First-principles data

With r2SCAN+rVV10, we obtain for the etch step (*Si)2(*SiF)SiF + HF(g) → (*Si)2SiF2 + *SiHF (HF breaking the Si-Si dimer bond; doped with As; As in place of a subsurface Si, two bonds from the site) on silicon (100) surface in the 2×1 reconstruction with one fluorine atom at each end of every dimer (lateral cell size: 1.18 nm²) (remark: not checked against measurements; a state is metallic, and so sensitive to the k-mesh) an energy of adsorption before reaction (negative = favourable) of -0.43 eV.